{"compound": "reaction VOCl3(g) → VCl3(g) + O(g)", "method": "CCSD(T)//ωB97X-D3(BJ)", "remark": "not checked against measurements; some of this molecule's thresholds have a large triples correction", "bond strength (BDE, 0 K) [eV]": 6.02}
{"compound": "gas-phase dissociation Mo(cod)(CO)2 → Mo(cod)(CO) + CO", "system": "cod: 1,5-cyclooctadiene", "method": "B2GP-PLYP-D3(BJ)//ωB97X-D3(BJ)", "remark": "not checked against measurements", "bond strength (BDE, 0 K) [eV]": 2.06}
{"compound": "reaction NCl3(g) → NCl2(g) + Cl(g)", "method": "PBE0-D3(BJ)//ωB97X-D3(BJ)", "remark": "not checked against measurements", "bond strength (BDE, 0 K) [eV]": 1.36}
{"compound": "gas-phase dissociation Nb(NtBu)(NEt2) → Nb(NtBu) + NEt2", "method": "PBE0-D3(BJ)//ωB97X-D3(BJ)", "remark": "not checked against measurements; a ground state's spin is unsure", "bond strength (BDE, 0 K) [eV]": 3.15}
{"compound": "the gas-phase dissociation Ru(EtCp)Me(CO)2 → Ru(EtCp)Me(CO) + CO", "method": "PBE0-D3(BJ)//ωB97X-D3(BJ)", "remark": "not checked against measurements", "bond strength (BDE, 0 K) [eV]": 2.23}
{"compound": "gas-phase dissociation Ga(OiPr)2 → Ga(OiPr) + OiPr", "method": "PBE0-D3(BJ)//ωB97X-D3(BJ)", "remark": "not checked against measurements", "bond strength (BDE, 0 K) [eV]": 1.56}
{"compound": "the gas-phase dissociation NbF2Cl → NbFCl + F", "method": "CCSD(T)//ωB97X-D3(BJ)", "remark": "not checked against measurements", "bond strength (BDE, 0 K) [eV]": 5.86}
{"compound": "dissociation of gaseous CH2FCF2 into CF2 and CH2F", "system": "parent molecule: 1,1,2-trifluoroethyl radical", "method": "ωB97M-V//ωB97X-D3(BJ)", "remark": "not checked against measurements", "bond strength (BDE, 0 K) [eV]": 2.34}